Calculations on AlCo5 [Cmmm] with MACE-MPA-0 (machine-learned potential) yield a lowest optical phonon at the zone centre (negative if imaginary) of 137.3 cm⁻¹.